First-principles data

Within r2SCAN, YZrCo2Ge4 (Immm) is found to have an RMS Fermi velocity vF,rms of 3.74 10⁵ m/s and an anisotropy ratio of the plasma frequency (max/min) of 1.72.
Mn3B4 (Immm) was studied in r2SCAN, where its RMS Fermi velocity vF,rms equals 4.28 10⁵ m/s and its ω_p²(majority spin) − ω_p²(minority spin) equals 5.6 eV².
Li7Pb2 (P-3m1) was studied in r2SCAN, where its RMS Fermi velocity vF,rms equals 6.62 10⁵ m/s and its intermediate plasma frequency ωp normalized to the smallest ωp equals 1.6.
tetragonal BaNi2P4 was studied in r2SCAN, where its RMS Fermi velocity vF,rms equals 4.90 10⁵ m/s.
Fe2N (P-1) was studied in r2SCAN, where its RMS Fermi velocity vF,rms equals 1.94 10⁵ m/s and its ω_p²(majority spin) − ω_p²(minority spin) equals -2.1 eV².
MgHfBi (I4/mmm) was studied in r2SCAN, where its RMS Fermi velocity vF,rms equals 6.51 10⁵ m/s and its intermediate plasma frequency ωp normalized to the smallest ωp equals 8.2.
YRhGe2 (Immm) was studied in r2SCAN, where its RMS Fermi velocity vF,rms equals 5.49 10⁵ m/s.
Within r2SCAN, YAlGe (Cmcm) is found to have an RMS Fermi velocity vF,rms of 7.05 10⁵ m/s.
ThFe3Co2 (P6/mmm) was studied in r2SCAN, where its RMS Fermi velocity vF,rms equals 3.42 10⁵ m/s and its ω_p²(majority spin) − ω_p²(minority spin) equals 3.1 eV².
NbRe2 (P-3m1) was studied in r2SCAN, where its RMS Fermi velocity vF,rms equals 7.37 10⁵ m/s.
Within r2SCAN, Ru3Rh3Ge8 (I-4) is found to have an RMS Fermi velocity vF,rms of 2.18 10⁵ m/s.
Within r2SCAN, BiTe2 (P-3m1) is found to have an RMS Fermi velocity vF,rms of 4.84 10⁵ m/s and a mean in-plane plasma energy ħω_p from r²SCAN of 3.33 eV.
cubic perovskite NaMoO3 was studied in r2SCAN, where its RMS Fermi velocity vF,rms equals 7.60 10⁵ m/s.
Within r2SCAN, antiperovskite La3AlN (Pm-3m) is found to have an RMS Fermi velocity vF,rms of 4.91 10⁵ m/s.
Within r2SCAN, Y3Ni2 (R-3) is found to have an RMS Fermi velocity vF,rms of 1.52 10⁵ m/s.
LiZr3Fe8 (P-4m2) was studied in r2SCAN, where its RMS Fermi velocity vF,rms equals 2.83 10⁵ m/s and its ω_p²(majority spin) − ω_p²(minority spin) equals 4.1 eV².